{"compound": "HfNbV2N4", "space_group": "P4/mmm", "method": "r2SCAN meta-GGA", "formation energy [eV/atom]": -1.4}
{"compound": "barium technetium selenide (Ba2TcSe4)", "space_group": "I4/mmm", "method": "TM", "remark": "doubtful: it includes the strain energy of another functional's geometry", "formation energy [eV/atom]": -1.2}
{"compound": "Ti2Nb2Cu3 intermetallic", "space_group": "P3m1", "method": "DFT (PBEsol)", "formation energy [eV/atom]": -0.1}
{"compound": "bismuth sulfide (Bi2S3)", "space_group": "R-3m", "method": "DFT (PBEsol)", "formation energy [eV/atom]": 0.2, "experiment": "Bi2S3 (bismuthinite, Pnma): formation enthalpy -143.1 kJ/mol"}
{"compound": "potassium lithium silver arsenide (KLiAgAs)", "space_group": "R3m", "method": "HSE06 hybrid DFT", "remark": "doubtful: it includes the strain energy of another functional's geometry", "formation energy [eV/atom]": -0.5}
{"compound": "magnesium copper indium telluride (MgCuInTe3)", "space_group": "Cm", "method": "WC", "remark": "doubtful: it includes the strain energy of another functional's geometry", "formation energy [eV/atom]": -0.4}
{"compound": "Ti2Rh3 intermetallic", "space_group": "Immm", "method": "r2SCAN meta-GGA", "formation energy [eV/atom]": -0.8}
{"compound": "VMnGaC", "space_group": "P-6m2", "method": "DFT (PBEsol)", "formation energy [eV/atom]": -0.4}
{"compound": "PdInSn4 intermetallic", "space_group": "P4/mmm", "method": "DFT-LDA", "formation energy [eV/atom]": -0.1}
{"compound": "Nb2Ni", "space_group": "Fmmm", "method": "rVV10", "formation energy [eV/atom]": -0.1}
{"compound": "silver gold gallium antimonide (Ag2Au6GaSb)", "space_group": "C2", "method": "r2SCAN meta-GGA", "formation energy [eV/atom]": 0.0}
{"compound": "As2S5", "space_group": "C2/m", "method": "rev-vdW-DF2", "remark": "doubtful: the reference from which the result counts may be unsound", "formation energy [eV/atom]": -0.1, "experiment": "As2S5 (amorphous): formation enthalpy -34.76 kcal/mol (298 K)"}
{"compound": "scandium bismuth selenide (ScBi4Se7)", "space_group": "P-3m1", "method": "vdW-DF3-opt1", "remark": "doubtful: it includes the strain energy of another functional's geometry", "formation energy [eV/atom]": -0.6}
{"compound": "ScOF", "space_group": "Pmmn", "method": "RPA@r2SCAN", "formation energy [eV/atom]": -4.0}
{"compound": "Fe3Al4 intermetallic", "space_group": "C2/m", "method": "r2SCAN meta-GGA", "formation energy [eV/atom]": -0.1}
{"compound": "Nb3TaTi4 intermetallic", "space_group": "P4/mmm", "method": "r2SCAN meta-GGA", "formation energy [eV/atom]": 0.1}
{"compound": "NiAu2Sn4", "space_group": "R-3m", "method": "optPBE-vdW", "remark": "doubtful: it includes the strain energy of another functional's geometry", "formation energy [eV/atom]": -0.1}
{"compound": "Ni2In", "space_group": "Fd-3m", "method": "DFT-LDA", "remark": "doubtful: it includes the strain energy of another functional's geometry", "formation energy [eV/atom]": 0.0}
{"compound": "CuPbSiP3", "space_group": "Cm", "method": "DFT (PBEsol)", "formation energy [eV/atom]": 0.0}
{"compound": "KLiZnS2", "space_group": "I-4m2", "method": "SCAN+rVV10", "formation energy [eV/atom]": -1.4}
{"compound": "Cd2Sn2PSb3", "space_group": "C2", "method": "DFT-LDA", "remark": "doubtful: it includes the strain energy of another functional's geometry", "formation energy [eV/atom]": 0.0}
{"compound": "tungsten titanium molybdenum sulfide (WTiMo2S8)", "space_group": "Imm2", "method": "r2SCAN+D3(BJ)", "formation energy [eV/atom]": -1.1}
{"compound": "Ni5GeS2", "space_group": "I4/mmm", "method": "DFT-LDA", "remark": "doubtful: it includes the strain energy of another functional's geometry", "formation energy [eV/atom]": -0.4}
{"compound": "Rh7Tl intermetallic", "space_group": "Fm-3m", "method": "HSE06 hybrid DFT", "formation energy [eV/atom]": 0.1}